Simulation summary

N12-SX run on calcium peroxide in Pna2_1, (010) face, 7.2 Å slab finished: EA = 1.2 eV
r2SCAN run on Tl2Y2SSe3 in P3m1 finished: a-axis lattice constant = 4.121 angstrom, unit-cell edge length c = 15.44 angstrom
MS1 run on Ta3NbRh12 in Im-3m finished: formation energy = -0.7 eV per atom
HSE06 run on Ni2K3F7 in I4/mmm, Se dopant on a F site (Se_F) (site 3 of 3), sublattice concentration 1/14 (remark: not the ground state) finished: calculated maximum gap around the Fermi energy = 1.432 eV, calculated HOMO-LUMO gap = 1.367 eV, total magnetic moment per cell = 9 μ_B, highest spin magnetic moment among all atomic sites = 1.804 μ_B
HSEsol run on Y4LaSe5 in R-3m, (11-20) face, 8.1 Å slab (remark: doubtful: it includes the strain energy of another functional's geometry) finished: surface energy = 1.0 J m-2
HSE06 run on Ga2CuTa in P4/mmm finished: D(E) averaged from about 0.4 eV below to about 0.4 eV above E_F = 0.169 states/eV per atom
PBEsol run on SrRhGe3 in I4mm finished: D(E) averaged from about 0.2 eV below to about 0.2 eV above E_F = 0.349 states/eV per atom, Voigt–Reuss–Hill shear modulus = 40.90 GPa, Hill-averaged Young's modulus = 106.7 GPa, elastic constant C11 = 143.4 GPa, elastic constant C12 = 55.01 GPa, elastic constant C13 = 67.37 GPa
r2SCAN run on Cs2U2O7 in C2/m, neutral O vacancy (4-fold site), 33-atom cell finished: highest spin magnetic moment among all atomic sites = 1.119 μ_B
PET-OMat-S (machine-learned potential) run on MgFe2MnN in P4/mmm finished: compression modulus = 56 GPa
r2SCAN run on PtY2Te, film, in (11-20) orientation,, roughly 12 angstroms thick, using the ordered phase's crystallographic axes finished: workfunction = 3.4 eV
PBEsol run on Nb4V3C2N5 in Imm2, Ta substituting for Nb (site 3 of 4), 12.5% Ta finished: D(E) averaged from about 0.4 eV below to about 0.4 eV above E_F = 0.591 states/eV per atom, DOS spin polarization near E_F = 7.47 %, total magnetic moment per cell = 1.605 μ_B, highest spin magnetic moment among all atomic sites = 0.797 μ_B
PBEsol+D3(BJ) run on Ca2NF in Fd-3m, (001) surface, 9.9 Å film finished: VBM depth below vacuum = 2.3 eV
r2SCAN run on Al7MgBa2 in P-4m2, neutral missing Al atom (v_Al) (site 1 of 5), supercell size: 30 atoms finished: average nearest-neighbor outward relaxation at the defect site = 0.067 angstrom, displacement d_max of the most displaced host atom = 0.100 angstrom
HSE06 run on KRhSe2 in P-3m1, (11-20) surface, 9.6 Å film finished: calculated bandgap = 1.0 eV
PBEsol run on KInSe in Cmcm finished: minimum optical phonon frequency ω_min at the Γ point (imaginary modes negative) = 50.31 cm-1
r2SCAN+rVV10 run on La6PtZn5 in Cmmm, (100) surface, 7.8 Å film (remark: doubtful: it includes the strain energy of another functional's geometry) finished: surface energy = 1.0 J m-2